Relaxed structures from a DFT study of interstitial O near the interface of SiO2 on Si(111)

They can include metastable forms and reference structures, such as a clean host or a free molecule. Learned potentials proposed many of the starting structures, and made any amorphous part.

A periodic cell (H6O86Si182, charge -2), relaxed in HSE06:
274
Lattice="11.5491 0 0 0 13.3358 0 -0.2515 0.7446 30.4363" pbc="T T T"
Si 9.547 3.633 0.561
Si 7.638 0.21 0.7
Si 11.441 0.284 0.723
Si 0.022 6.927 0.712
Si 3.75 6.941 0.719
Si 1.842 10.292 0.739
Si 9.567 10.27 0.665
Si 5.591 10.356 0.656
Si 3.774 0.392 0.835
Si 1.938 3.45 0.777
Si 5.673 3.609 0.843
Si 7.612 6.878 0.847
Si 7.651 2.478 1.411
Si 7.571 9.189 1.356
Si 11.444 2.51 1.472
Si 1.886 5.733 1.468
Si 9.608 5.822 1.472
Si 3.749 9.163 1.508
Si 11.477 9.153 1.492
Si 1.845 12.525 1.479
Si 5.68 12.53 1.514
Si 9.553 12.468 1.515
Si 5.657 5.832 1.58
Si 3.817 2.514 1.778
Si 7.65 2.483 3.795
Si 11.468 2.497 3.84
Si 1.871 5.783 3.836
Si 9.588 5.812 3.829
Si 11.475 9.149 3.842
Si 7.613 9.172 3.758
Si 1.848 12.503 3.839
Si 5.685 5.831 3.909
Si 3.777 9.158 3.857
Si 5.699 12.503 3.863
Si 9.557 12.48 3.858
Si 3.794 2.496 4.063
Si 9.553 1.372 4.629
Si 7.644 4.709 4.6
Si 11.489 4.706 4.648
Si 1.851 8.019 4.611
Si 9.532 8.048 4.596
Si 5.712 8.065 4.635
Si 3.77 11.387 4.634
Si 7.623 11.371 4.622
Si 11.482 11.373 4.63
Si 1.826 1.371 4.677
Si 5.748 1.372 4.681
Si 3.777 4.733 4.729
Si 1.839 1.364 7.027
Si 5.738 1.366 7.022
Si 9.557 1.371 6.985
Si -0.058 4.708 6.995
Si 7.647 4.712 6.957
Si 1.861 8.026 6.968
Si 9.55 8.042 6.969
Si 5.718 8.055 6.989
Si 3.784 11.382 6.987
Si 7.638 11.37 6.981
Si 11.482 11.373 6.978
Si 3.787 4.721 7.054
Si 1.855 10.253 7.737
Si 7.649 0.249 7.797
Si 11.463 0.247 7.797
Si 3.788 0.266 7.79
Si 1.854 3.595 7.794
Si 5.734 3.6 7.766
Si 9.558 3.597 7.755
Si 3.791 6.946 7.791
Si 7.632 6.928 7.777
Si 11.48 6.932 7.771
Si 5.71 10.273 7.772
Si 9.561 10.261 7.771
Si 7.645 0.255 10.149
Si 1.863 3.594 10.137
Si 5.749 3.599 10.109
Si 9.563 3.599 10.1
Si -0.054 6.926 10.133
Si 3.8 6.929 10.137
Si 7.637 6.927 10.142
Si 1.859 10.249 10.078
Si 5.718 10.265 10.121
Si 9.573 10.263 10.131
Si 3.795 0.264 10.152
Si 11.464 13.579 10.15
Si -0.078 2.481 10.889
Si 3.815 2.515 10.885
Si 7.661 2.484 10.922
Si 1.877 5.813 10.926
Si 5.713 5.799 10.934
Si 9.564 5.81 10.908
Si -0.049 9.149 10.915
Si 3.778 9.159 10.877
Si 7.646 9.162 10.908
Si 1.855 12.457 10.88
Si 5.721 12.474 10.934
Si 9.54 12.473 10.968
Si -0.072 2.48 13.229
Si 3.838 2.538 13.227
Si 3.779 9.152 13.21
Si 1.85 12.441 13.223
Si 7.679 2.502 13.279
Si 1.898 5.802 13.287
Si 5.716 5.787 13.296
Si 9.573 5.807 13.258
Si -0.038 9.141 13.273
Si 7.657 9.158 13.259
Si 5.726 12.463 13.292
Si 9.515 12.476 13.336
Si 1.903 1.369 13.822
Si 5.704 8.043 13.932
Si 5.736 1.381 13.983
Si -0.043 4.694 14.026
Si 9.58 8.03 14.023
Si 3.779 11.352 14.031
Si 9.582 1.378 14.116
Si 7.66 4.714 14.106
Si 1.898 8.022 14.065
Si -0.098 11.367 14.057
Si 3.796 4.714 14.199
Si 7.608 11.332 14.193
Si 1.949 1.344 16.103
Si 5.769 8.011 16.233
Si 5.736 1.383 16.305
Si -0.02 4.692 16.369
Si 1.951 7.989 16.427
Si 9.59 7.965 16.356
Si 3.759 11.33 16.379
Si 11.402 11.351 16.412
Si 9.611 1.394 16.5
Si 7.667 4.765 16.471
Si 3.809 4.696 16.645
Si 7.574 11.287 16.615
Si 0.089 13.615 17.03
Si 3.816 13.58 17.003
Si 1.827 3.446 17.134
Si -0.012 6.913 17.14
Si 1.785 10.238 17.082
Si 7.614 13.605 17.143
Si 5.799 3.554 17.233
Si 9.605 3.665 17.245
Si 3.955 7.004 17.302
Si 7.618 7.026 17.268
Si 5.568 10.108 17.254
Si 9.537 10.115 17.27
H 3.764 13.658 18.482
O 0.576 13.783 18.6
O 1.544 2.981 18.703
O 1.61 10.258 18.706
O 7.399 0.499 18.756
O 5.92 3.401 18.844
O 7.414 7.369 18.767
O 5.188 9.83 18.846
O 9.783 3.839 18.877
O 4.242 7.345 18.903
O 9.626 9.823 18.898
Si 1.183 1.631 19.528
Si 0.055 6.777 19.489
Si 4.578 8.666 19.825
O 8.049 11.588 19.833
H 1.086 5.791 19.888
O 10.145 6.218 20.009
Si 9.356 4.785 20.144
O 0.539 8.237 20.081
Si 1.599 9.478 20.116
Si 8.037 13.184 20.084
O 7.748 4.794 20.166
O 9.557 13.706 20.225
O 2.483 1.085 20.293
Si 6.445 3.812 20.327
Si 8.931 10.314 20.28
O 3.121 9.062 20.431
O 0.056 1.917 20.639
O 5.181 4.669 20.953
O 5.517 8.541 21.145
O 8.008 9.279 21.084
O 6.835 2.554 21.209
O 1.142 10.574 21.208
Si 10.606 0.853 21.339
O 10.079 10.729 21.326
O 7.251 13.479 21.411
O 4.711 1.417 21.502
O 9.88 4.161 21.535
Si 3.153 1.482 21.708
O -0.12 12.891 21.847
Si -0.101 11.279 21.94
Si 6.716 9.179 22.046
Si 6.207 1.17 22.146
O 2.673 2.989 22.129
O 9.928 1.7 22.547
Si 5.096 5.215 22.46
O 1.449 7.064 22.579
O 6.549 5.882 22.702
O 6.338 10.618 22.673
Si 10.284 3.271 22.799
O 3.902 6.28 22.792
H 0.695 7.521 22.95
O 2.589 13.829 22.875
O 0.297 3.356 23.096
O 5.609 13.144 23.098
O 7.097 8.278 23.363
Si 1.843 3.407 23.455
O 4.987 4.003 23.527
O 0.002 10.86 23.492
O 6.651 1.917 23.558
Si 2.494 6.368 23.598
Si 6.029 11.786 23.76
Si 6.991 6.785 23.946
O 2.139 4.867 24.011
O 9.612 3.862 24.137
Si 2.191 0.785 24.413
Si 6.009 3.093 24.383
O 2.224 2.38 24.649
O 8.389 6.219 24.584
O 4.811 11.276 24.725
O 0.67 13.659 24.665
O 7.297 11.917 24.824
Si 0.721 10.624 24.902
O 2.293 10.952 24.916
H 9.786 13.137 24.908
O 7.199 3.966 25.036
O 2.376 7.142 25.036
Si 8.627 4.68 25.087
O 5.796 6.602 25.054
O 0.612 9.057 25.248
O 3.195 13.351 25.413
Si 3.53 11.775 25.537
O 5.124 2.587 25.642
Si 11.058 13.078 25.621
O -0.03 11.557 25.988
Si 1.466 7.97 26.074
Si 7.474 12.066 26.41
O 9.177 4.661 26.621
Si 5.713 6.267 26.629
O 0.313 7.199 26.944
O 8.88 11.39 26.899
O 7.405 13.611 26.896
O 10.94 13.934 26.984
Si 5.105 3.229 27.107
O 5.719 4.725 27.093
O 3.743 11.491 27.132
O 7.029 7.002 27.175
O 2.446 8.618 27.193
O 6.337 11.279 27.222
O 4.359 6.851 27.256
O 3.619 3.316 27.703
O 8.511 2.424 27.816
O 10.96 3.13 27.843
O 10.58 9.434 27.763
Si 9.457 3.713 27.896
O 1.56 1.727 27.958
Si 3.746 8.119 28.009
O 4.856 9.278 28.035
Si 4.989 10.883 27.961
Si 7.318 1.389 28.051
Si -0.038 1.624 28.066
O 5.955 2.244 28.064
O 9.456 7.101 28.104
Si 10.882 7.856 28.054
Si 9.252 10.328 28.052
O 8.028 9.271 28.193
Si 7.951 7.662 28.277
Si 2.654 2.6 28.752
O 9.252 4.436 29.343
O 11.088 1.06 29.522
O -0.008 7.695 29.518
O 3.379 7.702 29.519
O 9.423 11.108 29.46
O 5.061 11.396 29.494
O 7.447 14.047 29.511
O 1.93 3.768 29.632
O 3.474 1.544 29.674
O 7.278 7.283 29.681
H 1.6 11.02 29.684
H 5.254 4.377 29.804

A periodic cell (H6O86Si182, charge -2), relaxed in HSE06:
274
Lattice="11.5491 0 0 0 13.3358 0 -0.2515 0.7446 30.4363" pbc="T T T"
Si 9.565 3.665 0.561
Si 7.622 0.234 0.726
Si 11.418 0.284 0.698
Si 1.954 3.458 0.741
Si 0.032 6.935 0.739
Si 3.755 6.974 0.741
Si 1.834 10.299 0.745
Si 9.549 10.258 0.711
Si 5.573 10.363 0.713
Si 3.772 0.403 0.818
Si 5.673 3.623 0.833
Si 7.624 6.904 0.876
Si 7.658 2.506 1.409
Si 11.455 2.515 1.442
Si 7.552 9.201 1.404
Si 1.897 5.735 1.468
Si 9.613 5.839 1.496
Si 11.475 9.161 1.512
Si 1.834 12.541 1.454
Si 5.667 12.547 1.533
Si 9.538 12.474 1.516
Si 5.661 5.847 1.575
Si 3.73 9.18 1.554
Si 3.818 2.523 1.765
Si 7.639 2.498 3.794
Si 11.46 2.502 3.817
Si 1.862 5.787 3.834
Si 9.577 5.822 3.845
Si 7.589 9.18 3.785
Si 1.829 12.514 3.821
Si 5.672 5.841 3.907
Si 3.754 9.171 3.886
Si 11.459 9.16 3.854
Si 5.674 12.516 3.874
Si 9.538 12.488 3.858
Si 3.778 2.504 4.051
Si 9.542 1.382 4.619
Si 7.628 4.72 4.603
Si 11.479 4.706 4.642
Si 1.83 8.025 4.612
Si 5.688 8.072 4.647
Si 9.514 8.059 4.6
Si 3.743 11.402 4.642
Si 7.6 11.383 4.617
Si 11.465 11.386 4.628
Si 1.81 1.376 4.666
Si 5.733 1.386 4.678
Si 3.764 4.738 4.725
Si 1.815 1.364 7.017
Si 5.713 1.371 7.018
Si 9.536 1.375 6.977
Si 3.761 4.724 7.048
Si 7.622 4.719 6.958
Si 11.469 4.708 6.986
Si 1.831 8.035 6.959
Si 5.688 8.063 6.995
Si 9.52 8.053 6.962
Si 3.751 11.39 6.991
Si 7.605 11.375 6.965
Si 11.456 11.382 6.975
Si 9.533 3.6 7.748
Si 11.45 6.94 7.741
Si 1.824 10.258 7.742
Si 7.624 0.245 7.777
Si 3.761 0.27 7.788
Si 11.438 0.252 7.799
Si 1.829 3.591 7.783
Si 5.707 3.603 7.759
Si 7.604 6.938 7.767
Si 3.755 6.952 7.775
Si 5.68 10.286 7.774
Si 9.526 10.275 7.753
Si 1.828 3.586 10.123
Si 5.711 3.594 10.096
Si 9.529 3.597 10.092
Si 3.751 6.938 10.112
Si 7.599 6.938 10.124
Si 11.456 6.941 10.089
Si 1.818 10.249 10.086
Si 5.681 10.282 10.125
Si 9.521 10.281 10.107
Si 7.613 13.568 10.122
Si 3.759 0.261 10.15
Si 11.433 13.577 10.155
Si 3.781 2.507 10.876
Si 7.622 2.451 10.87
Si 11.435 2.48 10.885
Si 1.823 5.813 10.877
Si 5.664 5.808 10.883
Si 9.539 5.827 10.86
Si 3.748 9.163 10.872
Si 7.606 9.17 10.901
Si 11.43 9.162 10.882
Si 1.822 12.453 10.895
Si 5.685 12.49 10.955
Si 9.508 12.475 10.98
Si 7.633 2.433 13.21
Si 3.795 2.53 13.214
Si 11.435 2.476 13.225
Si 1.818 5.809 13.221
Si 5.652 5.788 13.226
Si 9.546 5.825 13.197
Si 3.746 9.146 13.205
Si 11.41 9.162 13.232
Si 1.821 12.425 13.244
Si 7.604 9.168 13.254
Si 5.681 12.495 13.328
Si 9.484 12.475 13.361
Si 1.862 1.361 13.818
Si 7.623 4.667 13.854
Si 1.794 8.045 13.928
Si 5.675 8.024 13.934
Si -0.104 4.695 14.011
Si 9.506 8.027 14.048
Si 5.688 1.417 14.067
Si 9.542 1.381 14.127
Si 3.714 4.725 14.105
Si 3.758 11.337 14.059
Si 11.417 11.362 14.095
Si 7.558 11.342 14.201
Si 1.912 1.326 16.098
Si 7.647 4.653 16.141
Si 1.785 8.042 16.238
Si 5.686 7.963 16.241
Si 5.691 1.496 16.431
Si -0.097 4.699 16.362
Si 9.5 7.974 16.409
Si 3.759 11.3 16.415
Si 9.573 1.409 16.526
Si 3.679 4.753 16.504
Si 11.38 11.344 16.471
Si 7.487 11.296 16.621
Si 7.554 6.781 17.035
Si 3.792 13.573 17.011
Si 1.767 3.449 17.08
Si -0.069 6.924 17.132
Si 3.706 7.071 17.124
Si 1.782 10.221 17.105
Si 0.055 13.619 17.05
Si 9.506 3.699 17.229
Si 5.723 3.81 17.153
Si 7.568 13.626 17.163
Si 5.538 10.018 17.34
Si 9.46 10.158 17.284
H 3.688 13.621 18.487
O 0.587 0.468 18.612
O 7.457 6.365 18.57
O 3.619 7.621 18.627
O 1.513 3.018 18.668
O 5.919 4.303 18.676
O 1.778 10.15 18.726
O 7.422 0.485 18.792
O 9.502 3.971 18.849
O 5.315 9.597 18.9
O 9.481 9.896 18.917
Si 1.212 1.667 19.507
Si 0.123 6.785 19.487
Si 6.354 5.549 19.739
H 1.143 5.766 19.821
O 5.56 6.983 19.885
Si 4.665 8.364 19.902
O 10.214 6.269 20.033
O 0.588 8.228 20.095
O 8.004 11.654 20.115
Si 9.301 4.914 20.186
Si 1.754 9.381 20.153
Si 8.042 13.256 20.155
O 2.563 1.19 20.251
O 9.56 13.757 20.312
Si 8.927 10.348 20.37
O 7.758 5.097 20.55
O 3.205 8.894 20.591
O 0.121 1.921 20.662
O 5.277 4.834 20.932
O 8.053 9.25 21.142
O 1.241 10.552 21.178
O 10.166 10.71 21.321
Si 10.678 0.865 21.38
O 5.455 8.873 21.37
O 7.214 13.821 21.387
O 4.784 1.46 21.538
O 9.947 4.123 21.453
Si 3.191 1.565 21.682
O -0.051 12.878 21.823
Si 0.003 11.255 21.906
O 2.735 3.051 22.141
Si 6.763 9.266 22.141
Si 6.061 0.958 22.366
Si 5.128 5.36 22.409
O 10.035 1.731 22.598
O 1.372 6.972 22.63
Si 10.356 3.331 22.771
O 6.541 6.063 22.765
O 3.894 6.376 22.8
O 6.61 10.765 22.768
O 2.659 13.869 22.827
H 0.589 7.375 23.001
O 0.366 3.442 23.096
O 6.652 2.107 23.321
O 5.608 13.09 23.32
Si 1.907 3.452 23.48
O 5.004 4.146 23.5
O 7.166 8.418 23.504
O 0.096 10.864 23.471
Si 2.509 6.39 23.62
Si 6.125 11.71 23.942
Si 7.004 6.91 24.023
O 9.658 3.968 24.081
O 2.239 4.878 24.092
Si 6.026 3.215 24.293
Si 2.25 0.782 24.376
O 2.274 2.372 24.636
O 8.395 6.29 24.64
O 0.737 13.646 24.638
O 4.88 11.173 24.828
H 9.842 13.133 24.846
Si 0.763 10.621 24.9
O 7.256 3.981 24.984
O 2.344 10.921 24.953
O 7.361 11.965 24.967
Si 8.666 4.74 25.065
O 5.805 6.723 25.126
O 2.405 7.182 25.051
O 0.614 9.068 25.28
O 3.275 13.323 25.342
O 5.178 2.567 25.517
Si 3.57 11.749 25.568
Si 11.101 13.087 25.582
O 0.009 11.572 25.97
Si 1.497 7.994 26.093
Si 7.553 12.125 26.547
O 9.219 4.672 26.599
Si 5.707 6.264 26.661
O 7.522 13.685 26.936
O 10.943 13.963 26.929
Si 5.071 3.188 26.997
O 5.644 4.693 26.991
O 0.367 7.206 26.977
O 8.955 11.433 26.978
O 2.486 8.658 27.198
O 3.78 11.545 27.171
O 4.386 6.854 27.35
O 7.069 6.853 27.264
O 6.389 11.393 27.368
O 3.578 3.229 27.581
O 10.96 3.13 27.85
O 10.629 9.437 27.805
O 8.473 2.53 27.909
Si 9.479 3.771 27.909
O 1.539 1.688 27.998
O 5.914 2.228 27.983
Si 3.78 8.166 28.027
O 4.909 9.312 27.994
Si 5.013 10.92 28.012
Si 7.315 1.453 28.083
Si -0.061 1.616 28.059
O 9.504 7.098 28.117
Si 10.927 7.855 28.081
O 8.051 9.239 28.063
Si 9.28 10.299 28.073
Si 7.991 7.639 28.274
Si 2.661 2.585 28.721
O 9.311 4.523 29.345
O 7.391 0.758 29.533
O 11.023 1.03 29.495
O 0.024 7.691 29.548
O 3.393 7.812 29.545
O 9.379 11.031 29.506
O 1.98 3.787 29.593
O 5.007 11.379 29.555
O 3.505 1.559 29.656
O 7.33 7.364 29.705
H 1.601 10.996 29.692
H 5.257 4.386 29.792
